Simulation summary

Within HSE, C12H28NiP2Se4 (P2_1/c) (external pressure of 1.5 GPa) is found to have a computed band gap of 2.97 eV.
Within r²SCAN, Ti3Pd13 (P-6m2) (keeping the Ti3Ni13 lattice) is found to have a computed band gap of 0.00 eV.